With r2SCAN, we obtain for RbScZnBr4Cl2 (C2) (remark: doubtful) a CBM effective mass of 1.66 mₑ.
Calculations on hexagonal NaGeP (P6_3mc) with M11-L yield a CBM effective mass of 0.32 mₑ.
With r2SCAN, we obtain for cubic CaPdTe (F-43m) a CBM effective mass of 0.06 mₑ.
With r2SCAN, we obtain for rhombohedral NaLi2BiBr6 (R-3) a CBM effective mass of 0.92 mₑ.